Relaxed structures from a DFT study of SiI2N(C(CH3)(NCH(CH3)2))(CH(CH3)2) adsorbed on Co/Si-terminated CoSi2(110)

They can include metastable forms and reference structures, such as a clean host or a free molecule. Learned potentials proposed many of the starting structures, and made any amorphous part.

A slab (C8Co40H17I2N2Si81), relaxed in rev-vdW-DF2 with the first 72 atoms held:
150
Lattice="13.1029 0 0 -4.3676 12.3535 0 0 0 27.5" pbc="T T F"
Co 0 0 6
Co 6.551 0 6
Si 2.184 0.772 6
Si 8.735 0.772 6
Si 0 2.316 6
Si 6.551 2.316 6
Co 2.184 3.088 6
Co 8.735 3.088 6
Si 4.368 3.861 6
Si 10.919 3.861 6
Si 2.184 5.405 6
Si 8.735 5.405 6
Co -2.184 6.177 6
Co 4.368 6.177 6
Si 0 6.949 6
Si 6.551 6.949 6
Si -2.184 8.493 6
Si 4.368 8.493 6
Co 0 9.265 6
Co 6.552 9.265 6
Si 2.184 10.037 6
Si 8.735 10.037 6
Si 0 11.581 6
Si 6.551 11.581 6
Co 3.276 0 7.891
Co 9.827 0 7.891
Si 5.46 0.772 7.891
Si 12.011 0.772 7.891
Si 3.276 2.316 7.891
Si 9.827 2.316 7.891
Co -1.092 3.088 7.891
Co 5.459 3.088 7.891
Si 1.092 3.861 7.891
Si 7.643 3.861 7.891
Si -1.092 5.405 7.891
Si 5.46 5.405 7.891
Co 1.092 6.177 7.891
Co 7.643 6.177 7.891
Si 3.276 6.949 7.891
Si 9.827 6.949 7.891
Si 1.092 8.493 7.891
Si 7.643 8.493 7.891
Co -3.276 9.265 7.891
Co 3.276 9.265 7.891
Si -1.092 10.037 7.891
Si 5.46 10.037 7.891
Si -3.276 11.581 7.891
Si 3.276 11.581 7.891
Co 0 0 9.783
Co 6.551 0 9.783
Si 2.184 0.772 9.783
Si 8.735 0.772 9.783
Si 0 2.316 9.783
Si 6.551 2.316 9.783
Co 2.184 3.088 9.783
Co 8.735 3.088 9.783
Si 4.368 3.861 9.783
Si 10.919 3.861 9.783
Si 2.184 5.405 9.783
Si 8.735 5.405 9.783
Co -2.184 6.177 9.783
Co 4.368 6.177 9.783
Si 0 6.949 9.783
Si 6.551 6.949 9.783
Si -2.184 8.493 9.783
Si 4.368 8.493 9.783
Co 0 9.265 9.783
Co 6.552 9.265 9.783
Si 2.184 10.037 9.783
Si 8.735 10.037 9.783
Si 0 11.581 9.783
Si 6.551 11.581 9.783
Co 5.461 3.097 11.628
Co 1.109 6.177 11.625
Co 7.649 6.177 11.609
Co 3.264 9.261 11.613
Co 9.814 9.265 11.618
Co -1.088 12.338 11.639
Co 9.829 0.001 11.745
Si 5.46 0.78 11.69
Si 12.016 0.778 11.687
Si 3.273 2.319 11.694
Si 9.822 2.332 11.701
Co -1.093 3.109 11.668
Si 1.121 3.863 11.697
Si 7.64 3.866 11.69
Si -1.086 5.445 11.706
Si 5.435 5.424 11.735
Si 3.302 6.915 11.723
Si 9.841 6.948 11.716
Si 1.069 8.494 11.716
Si 7.628 8.509 11.694
Si -1.095 10.009 11.709
Si 5.46 10.034 11.687
Si -3.286 11.577 11.678
Si 3.258 11.574 11.718
Si 2.194 0.759 13.54
Si 8.683 0.818 13.546
Si 0.065 2.29 13.481
Co 8.708 3.144 13.543
Si 10.873 3.941 13.486
Si 6.631 6.93 13.513
Si 4.305 8.523 13.481
Co 2.128 12.34 13.545
Co 8.737 12.33 13.525
Si 6.513 2.332 13.592
Co 2.218 3.094 13.566
Si 4.421 3.834 13.565
Si 2.157 5.418 13.562
Si 8.71 5.477 13.6
Co -2.156 6.246 13.592
Si 0.083 6.888 13.584
Si -2.288 8.575 13.59
Co -0.043 9.216 13.594
Co 6.514 9.229 13.623
Si 2.178 9.992 13.561
Si 8.744 10.009 13.578
Si -0.046 11.547 13.552
Si 6.535 11.506 13.624
Co 4.392 6.204 13.68
H 11.102 1.546 15.022
N 5.388 12.327 15.127
Si 6.052 9.189 15.717
C 10.618 1.023 15.866
H 2.467 11.86 15.857
H 9.083 2.576 16.076
C 4.565 11.634 16.058
H 7.923 11.991 16.099
H 7.682 1.031 16.167
I 4.702 6.698 16.236
C 3.296 12.329 16.44
H 2.498 9.132 16.547
N 4.87 10.437 16.532
C 11.696 0.349 16.698
C 9.86 2.069 16.673
H 10.587 2.842 16.965
H 12.389 1.118 17.072
C 2.683 9.545 17.549
H 3.038 12.23 17.498
H 9.413 1.664 17.593
I 7.751 8.955 17.588
H 6.912 12.166 17.564
H 2.018 10.403 17.702
C 4.165 9.876 17.75
H 4.676 8.914 17.895
H 2.405 8.773 18.281
C 4.476 10.682 19.013
H 4.01 11.676 19.039
H 5.561 10.797 19.137
H 4.095 10.119 19.878

A slab (C8Co40H17I2N2Si81), relaxed in rev-vdW-DF2 with the first 72 atoms held:
150
Lattice="13.1029 0 0 -4.3676 12.3535 0 0 0 27.5" pbc="T T F"
Co 0 0 6
Co 6.551 0 6
Si 2.184 0.772 6
Si 8.735 0.772 6
Si 0 2.316 6
Si 6.551 2.316 6
Co 2.184 3.088 6
Co 8.735 3.088 6
Si 4.368 3.861 6
Si 10.919 3.861 6
Si 2.184 5.405 6
Si 8.735 5.405 6
Co -2.184 6.177 6
Co 4.368 6.177 6
Si 0 6.949 6
Si 6.551 6.949 6
Si -2.184 8.493 6
Si 4.368 8.493 6
Co 0 9.265 6
Co 6.552 9.265 6
Si 2.184 10.037 6
Si 8.735 10.037 6
Si 0 11.581 6
Si 6.551 11.581 6
Co 3.276 0 7.891
Co 9.827 0 7.891
Si 5.46 0.772 7.891
Si 12.011 0.772 7.891
Si 3.276 2.316 7.891
Si 9.827 2.316 7.891
Co -1.092 3.088 7.891
Co 5.459 3.088 7.891
Si 1.092 3.861 7.891
Si 7.643 3.861 7.891
Si -1.092 5.405 7.891
Si 5.46 5.405 7.891
Co 1.092 6.177 7.891
Co 7.643 6.177 7.891
Si 3.276 6.949 7.891
Si 9.827 6.949 7.891
Si 1.092 8.493 7.891
Si 7.643 8.493 7.891
Co -3.276 9.265 7.891
Co 3.276 9.265 7.891
Si -1.092 10.037 7.891
Si 5.46 10.037 7.891
Si -3.276 11.581 7.891
Si 3.276 11.581 7.891
Co 0 0 9.783
Co 6.551 0 9.783
Si 2.184 0.772 9.783
Si 8.735 0.772 9.783
Si 0 2.316 9.783
Si 6.551 2.316 9.783
Co 2.184 3.088 9.783
Co 8.735 3.088 9.783
Si 4.368 3.861 9.783
Si 10.919 3.861 9.783
Si 2.184 5.405 9.783
Si 8.735 5.405 9.783
Co -2.184 6.177 9.783
Co 4.368 6.177 9.783
Si 0 6.949 9.783
Si 6.551 6.949 9.783
Si -2.184 8.493 9.783
Si 4.368 8.493 9.783
Co 0 9.265 9.783
Co 6.552 9.265 9.783
Si 2.184 10.037 9.783
Si 8.735 10.037 9.783
Si 0 11.581 9.783
Si 6.551 11.581 9.783
Co 3.249 0.008 11.614
Co 5.47 3.074 11.633
Co 7.65 6.184 11.616
Co -3.27 9.269 11.608
Co 3.284 9.271 11.618
Co 5.431 12.345 11.619
Si 5.447 0.743 11.71
Si 12.009 0.758 11.684
Si 3.278 2.314 11.665
Si 9.812 2.309 11.712
Si 1.096 3.87 11.676
Si 7.648 3.864 11.695
Si -1.103 5.413 11.704
Si 5.466 5.405 11.689
Co 1.082 6.213 11.691
Si 3.316 6.969 11.68
Si 9.826 6.961 11.69
Si 7.616 8.507 11.731
Si 1.094 8.553 11.703
Si -1.086 10.05 11.712
Si 5.475 9.993 11.713
Si -3.303 11.599 11.704
Si 3.234 11.582 11.719
Co -1.058 3.064 11.834
Si 2.326 5.387 13.395
Si 8.69 0.727 13.544
Co 2.221 3.097 13.492
Si 10.787 3.963 13.485
Si -0.092 7.088 13.451
Si 8.797 9.984 13.521
Si 6.485 11.582 13.452
Si 2.17 0.746 13.572
Si 6.494 2.281 13.558
Co 8.682 3.064 13.56
Si 4.424 3.859 13.562
Si 8.68 5.427 13.594
Co 4.429 6.198 13.562
Co 10.891 6.246 13.555
Si 6.631 6.908 13.564
Si 4.317 8.51 13.556
Si -2.22 8.588 13.616
Co 0.028 9.371 13.588
Si 2.276 9.967 13.595
Si -0.153 11.702 13.619
Co 2.111 12.292 13.602
Co 8.652 12.283 13.626
Co 6.547 9.267 13.667
Si 0.097 2.184 13.898
H 1.61 3.752 15.257
Si 8.12 12.143 15.722
N -0.057 2.689 15.775
H -0.34 5.378 15.883
H 9.215 2.503 16.06
C 0.994 3.668 16.193
H 1.36 5.787 16.184
I 6.713 9.826 16.228
H 9.768 0.01 16.448
N 11.476 1.131 16.51
C 0.545 5.102 16.475
C 12.08 2.324 16.641
H 2.388 2.16 16.903
H 8.099 1.489 16.989
C 9.103 1.94 17.002
C 10.137 0.814 17.105
C 1.958 3.114 17.236
H 2.777 3.837 17.369
H 11.216 4.138 17.414
H 0.336 5.287 17.538
I -3.256 11.748 17.555
H 9.135 2.65 17.839
C 11.713 3.229 17.783
H 1.487 2.95 18.218
H -0.482 3.537 18.312
C 10.233 0.231 18.518
H 11.068 2.727 18.502
H 6.613 11.783 18.576
H 4.889 12.162 18.797
H 10.498 0.991 19.267

A slab (C8Co40H17I2N2Si81), relaxed in rev-vdW-DF2 with the first 72 atoms held:
150
Lattice="13.1029 0 0 -4.3676 12.3535 0 0 0 27.5" pbc="T T F"
Co 0 0 6
Co 6.551 0 6
Si 2.184 0.772 6
Si 8.735 0.772 6
Si 0 2.316 6
Si 6.551 2.316 6
Co 2.184 3.088 6
Co 8.735 3.088 6
Si 4.368 3.861 6
Si 10.919 3.861 6
Si 2.184 5.405 6
Si 8.735 5.405 6
Co -2.184 6.177 6
Co 4.368 6.177 6
Si 0 6.949 6
Si 6.551 6.949 6
Si -2.184 8.493 6
Si 4.368 8.493 6
Co 0 9.265 6
Co 6.552 9.265 6
Si 2.184 10.037 6
Si 8.735 10.037 6
Si 0 11.581 6
Si 6.551 11.581 6
Co 3.276 0 7.891
Co 9.827 0 7.891
Si 5.46 0.772 7.891
Si 12.011 0.772 7.891
Si 3.276 2.316 7.891
Si 9.827 2.316 7.891
Co -1.092 3.088 7.891
Co 5.459 3.088 7.891
Si 1.092 3.861 7.891
Si 7.643 3.861 7.891
Si -1.092 5.405 7.891
Si 5.46 5.405 7.891
Co 1.092 6.177 7.891
Co 7.643 6.177 7.891
Si 3.276 6.949 7.891
Si 9.827 6.949 7.891
Si 1.092 8.493 7.891
Si 7.643 8.493 7.891
Co -3.276 9.265 7.891
Co 3.276 9.265 7.891
Si -1.092 10.037 7.891
Si 5.46 10.037 7.891
Si -3.276 11.581 7.891
Si 3.276 11.581 7.891
Co 0 0 9.783
Co 6.551 0 9.783
Si 2.184 0.772 9.783
Si 8.735 0.772 9.783
Si 0 2.316 9.783
Si 6.551 2.316 9.783
Co 2.184 3.088 9.783
Co 8.735 3.088 9.783
Si 4.368 3.861 9.783
Si 10.919 3.861 9.783
Si 2.184 5.405 9.783
Si 8.735 5.405 9.783
Co -2.184 6.177 9.783
Co 4.368 6.177 9.783
Si 0 6.949 9.783
Si 6.551 6.949 9.783
Si -2.184 8.493 9.783
Si 4.368 8.493 9.783
Co 0 9.265 9.783
Co 6.552 9.265 9.783
Si 2.184 10.037 9.783
Si 8.735 10.037 9.783
Si 0 11.581 9.783
Si 6.551 11.581 9.783
Co 3.285 0.008 11.61
Co 5.441 3.085 11.618
Co 12.006 3.083 11.617
Co 1.098 6.172 11.614
Co 3.267 9.27 11.635
Co 5.469 12.345 11.632
Si 5.482 0.767 11.695
Si 12.027 0.773 11.705
Si 3.241 2.317 11.711
Si 9.824 2.312 11.67
Si 1.092 3.846 11.709
Si 7.636 3.854 11.718
Si -1.081 5.389 11.657
Si 5.437 5.412 11.726
Si 9.807 6.912 11.665
Si 3.263 6.955 11.666
Si 1.076 8.518 11.724
Si 7.63 8.504 11.706
Co -3.262 9.281 11.722
Si 5.445 10.036 11.663
Si -1.04 10.066 11.696
Si -3.271 11.629 11.71
Si 3.266 11.592 11.699
Co 7.641 6.181 11.831
Si -2.06 8.392 13.348
Si 6.512 2.335 13.531
Co 8.741 3.015 13.516
Si 4.332 3.818 13.502
Si 10.908 3.853 13.549
Co -2.1 6.193 13.54
Co 4.217 6.161 13.52
Si 0.092 6.941 13.541
Si 4.341 8.479 13.545
Co 6.499 9.327 13.524
Si 8.64 10.136 13.469
Si -0.005 11.669 13.537
Co 6.565 0.005 13.579
Co 0.027 0.076 13.594
Si 2.271 0.725 13.583
Si 8.763 0.72 13.551
Si -0.102 2.396 13.577
Co 2.128 3.051 13.597
Si 2.071 5.376 13.589
Si 6.469 6.956 13.64
Si 2.24 10.031 13.562
Si 6.551 11.648 13.575
Si 8.833 5.385 13.699
Co 0.015 9.315 13.651
H 4.704 6.138 15.343
N 6.771 6.319 15.275
C 8.125 5.849 15.547
Si 10.655 6.741 15.618
H 7.605 3.763 16.023
I -1.292 9.375 15.954
C 5.535 6.189 16.116
N 9.031 6.884 16.174
H 7.45 9.035 16.203
H 5.513 4.005 16.299
H 9.292 4.222 16.358
C 8.249 4.573 16.393
H 5.291 8.345 16.393
C 5.329 4.9 16.908
H 8.972 9.614 16.909
C 5.157 7.412 16.957
C 8.089 8.985 17.097
H 4.277 4.874 17.231
H 4.094 7.333 17.234
I -0.869 5.586 17.257
C 8.501 7.542 17.394
H 8.014 4.763 17.453
H 7.599 6.973 17.662
H 5.954 4.858 17.81
H 5.738 7.478 17.887
H 7.538 9.418 17.947
H -2.737 8.026 18.444
C 9.425 7.479 18.61
H 9.679 6.445 18.879
H 8.918 7.949 19.467

A slab (C8Co40H17I2N2Si81), relaxed in rev-vdW-DF2 with the first 72 atoms held:
150
Lattice="13.1029 0 0 -4.3676 12.3535 0 0 0 27.5" pbc="T T F"
Co 0 0 6
Co 6.551 0 6
Si 2.184 0.772 6
Si 8.735 0.772 6
Si 0 2.316 6
Si 6.551 2.316 6
Co 2.184 3.088 6
Co 8.735 3.088 6
Si 4.368 3.861 6
Si 10.919 3.861 6
Si 2.184 5.405 6
Si 8.735 5.405 6
Co -2.184 6.177 6
Co 4.368 6.177 6
Si 0 6.949 6
Si 6.551 6.949 6
Si -2.184 8.493 6
Si 4.368 8.493 6
Co 0 9.265 6
Co 6.552 9.265 6
Si 2.184 10.037 6
Si 8.735 10.037 6
Si 0 11.581 6
Si 6.551 11.581 6
Co 3.276 0 7.891
Co 9.827 0 7.891
Si 5.46 0.772 7.891
Si 12.011 0.772 7.891
Si 3.276 2.316 7.891
Si 9.827 2.316 7.891
Co -1.092 3.088 7.891
Co 5.459 3.088 7.891
Si 1.092 3.861 7.891
Si 7.643 3.861 7.891
Si -1.092 5.405 7.891
Si 5.46 5.405 7.891
Co 1.092 6.177 7.891
Co 7.643 6.177 7.891
Si 3.276 6.949 7.891
Si 9.827 6.949 7.891
Si 1.092 8.493 7.891
Si 7.643 8.493 7.891
Co -3.276 9.265 7.891
Co 3.276 9.265 7.891
Si -1.092 10.037 7.891
Si 5.46 10.037 7.891
Si -3.276 11.581 7.891
Si 3.276 11.581 7.891
Co 0 0 9.783
Co 6.551 0 9.783
Si 2.184 0.772 9.783
Si 8.735 0.772 9.783
Si 0 2.316 9.783
Si 6.551 2.316 9.783
Co 2.184 3.088 9.783
Co 8.735 3.088 9.783
Si 4.368 3.861 9.783
Si 10.919 3.861 9.783
Si 2.184 5.405 9.783
Si 8.735 5.405 9.783
Co -2.184 6.177 9.783
Co 4.368 6.177 9.783
Si 0 6.949 9.783
Si 6.551 6.949 9.783
Si -2.184 8.493 9.783
Si 4.368 8.493 9.783
Co 0 9.265 9.783
Co 6.552 9.265 9.783
Si 2.184 10.037 9.783
Si 8.735 10.037 9.783
Si 0 11.581 9.783
Si 6.551 11.581 9.783
Co 5.462 3.092 11.609
Co 1.11 6.177 11.621
Co 7.657 6.184 11.599
Co 3.248 9.255 11.637
Co 9.797 9.28 11.607
Co -1.09 12.334 11.62
Si 5.454 0.773 11.689
Si 12.013 0.77 11.699
Si 3.278 2.311 11.684
Si 9.818 2.328 11.696
Co -1.099 3.119 11.708
Si 1.131 3.874 11.684
Si 7.633 3.878 11.679
Si 5.44 5.413 11.721
Si -1.081 5.466 11.696
Si 3.3 6.903 11.718
Si 9.837 6.971 11.708
Si 1.049 8.488 11.714
Si 7.613 8.52 11.704
Si -1.112 10.008 11.707
Si 5.46 10.024 11.7
Si -3.293 11.588 11.697
Si 3.256 11.572 11.703
Co 5.485 12.333 11.809
Si 8.58 0.886 13.442
Si 0.136 2.287 13.417
Si 10.809 4.037 13.432
Si 2.249 0.758 13.544
Co 8.699 3.172 13.534
Si 4.436 3.809 13.55
Si 6.629 6.902 13.496
Si 4.306 8.481 13.469
Si 2.108 10.016 13.531
Co 2.118 12.331 13.549
Co 0.008 0.004 13.554
Si 6.488 2.341 13.6
Co 2.239 3.096 13.559
Si 2.154 5.41 13.562
Si 8.707 5.517 13.626
Co -2.138 6.314 13.581
Si 0.115 6.869 13.596
Si -2.369 8.638 13.639
Co -0.093 9.185 13.594
Co 6.473 9.189 13.647
Si 8.707 10.001 13.563
Si -0.074 11.542 13.571
Co 4.391 6.167 13.66
Si 6.612 11.467 13.942
H 11.32 2.153 15.297
H 0.213 0.378 15.469
N 6.228 11.831 15.744
Si 6.076 8.927 15.766
I 4.822 6.509 16.219
H 2.436 8.855 16.248
H 8.477 0.917 16.312
C 11.167 1.909 16.358
C 5.115 11.403 16.447
C 12.899 0.077 16.461
C 11.423 0.426 16.591
H 10.15 2.224 16.624
N 4.9 10.114 16.64
H 8.722 11.362 16.615
H 11.877 2.511 16.946
H 2.043 10.457 16.904
C 8.571 0.095 17.033
C 2.491 9.483 17.148
H 0.382 0.661 17.189
H 3.205 12.055 17.233
H 11.157 0.18 17.635
I 7.763 8.71 17.66
C 3.926 9.585 17.655
H 4.275 8.552 17.793
H 1.874 9.009 17.927
H 8.977 0.507 17.97
C 4.061 10.231 19.039
H 3.499 11.165 19.153
H 5.118 10.411 19.285
H 3.666 9.52 19.778
